the Ni-Cu-Al compound NiCu₃Al₂ [P-3m1] was studied in r²SCAN, where its unit-cell edge length a equals 2.655 Å, its c equals 12.21 Å, its ρ equals 6.756 g/cc and its average nearest-neighbor distance ⟨d_NN⟩ equals 2.531 Å.
Within HSE06, BSi2P [I-42d] (at 4 GPa) is found to have a unit-cell edge length a of 4.909 Å, a c of 9.749 Å, a ρ of 2.769 g/cc, an average nearest-neighbor distance ⟨d_NN⟩ of 2.060 Å, a minimum first-shell coordination distance d_min of B of 1.990 Å and a maximum first-shell B–neighbour separation r_max of 1.990 Å.
platinum indium telluride (Pt₃In₂Te₂) [R-3m] was studied in SevenNet-0 (machine-learned potential), where its bulk modulus B_0 equals 63 GPa.
Experiment gives As2Se3 (phase not stated) at ambient pressure a smallest direct gap of 2.2 eV (single crystal, optical absorption and photoconduction). Within HSE12s, arsenic selenide [P-3m1] (4 GPa) is found to have a calculated E_g (direct) of 0.664 eV.
Within DSH+SOC, Ca2GaSbO6 [I4/m] is found to have a calculated electronic band gap of 5.51 eV.
the Ru-Ni compound Ru₅Ni [P-6m2] (uniaxial strain ∥ [1-100]: +1.2%) was studied in PET-OMat-S (machine-learned potential) (remark: without LO-TO splitting), where its highest optical phonon frequency at Γ equals 262 1/cm.
Within revTPSS, the Mg-Rh-Cu compound Mg₄RhCu [I422] (under +6.75% shear between [110] and [001]) is found to have a mean density of states in a window of roughly ±0.2 eV centred on E_F of 0.271 states/eV per atom.
scandium aluminum nitride (ScAl₅N₆) [P-4m2] was studied in TASK, where its average electron effective mass equals 0.57 mₑ.
Within r²SCAN, In₂Al₂NAs₃ [Cm] is found to have a V/N of 21.6 Å^3/atom.
Within SevenNet-l3i5 (machine-learned potential), Zr₆CN₅ [P4/mmm] (remark: without LO-TO splitting) is found to have a highest optical phonon frequency at Γ of 509 1/cm.
Within LDA, alpha-tantalum hemicarbide [P-3m1] (under biaxial strain of -0.8% in the (11-20) plane) (remark: doubtful) is found to have an average Fermi velocity of 3.945 10⁵ m/s.
Within PET-OMAD-S (machine-learned potential), Zr2InN [P63/mmc] (-1% biaxial strain in the (11-20) plane) is found to have a frequency of the lowest Γ-point optical mode (negative values denote imaginary frequencies) of 60.37 1/cm.
ordered In₀.₂Ga₀.₈Sb [Imm2] was studied in r²SCAN, where its ρ equals 5.543 g/cc, its average nearest-neighbor distance ⟨d_NN⟩ equals 2.671 Å, its unit-cell edge length a equals 4.396 Å, its b equals 21.99 Å, its c equals 6.214 Å and its Ga-site bond length averaged over the 4 nearest neighbours equals 2.665 Å.
Within r²SCAN, the Ba-Au-In-Ga compound BaAuInGa₂ [Imm2] (same cell size and shape as BaZnInGa₂) is found to have an average nearest-neighbor distance ⟨d_NN⟩ of 2.826 Å and an Au-site bond length averaged over the 5 nearest neighbours of 2.710 Å.
the Ni-Cu-In compound Ni₂CuIn [P4/mmm] was studied in HSE06, where its mean density of states in a window of roughly ±0.4 eV centred on E_F equals 0.267 states/eV per atom.
Mg₂Sn₃S₃Se₂ [R-3m] was studied in PET-MAD-S 1.6 (machine-learned potential) (remark: without LO-TO splitting), where its highest optical phonon frequency at Γ equals 298 1/cm.